Simulation summary

shorted metal-insulator-metal capacitor with WSi2(110) electrodes and a wurtzite GaN(0001) dielectric, 8 cation planes thick, tetragonal WSi2 strained to fit the film, abrupt single-domain model, at the interface that the polarization points toward; r²SCAN+rVV10 (remark: not checked against measurements; the electrode is strained by up to 6.1%; an electrode reconstructed); areal density of contacts from the film's Ga to the electrode's Si 2.5 per nm²; shortest length of contacts from the film's Ga to the electrode's Si 2.42 Å; mean length of contacts from the film's Ga to the electrode's Si 2.45 Å; areal density of contacts from the film's Ga to the electrode's W 8.9 per nm²; shortest length of contacts from the film's Ga to the electrode's W 2.59 Å; mean length of contacts from the film's Ga to the electrode's W 2.92 Å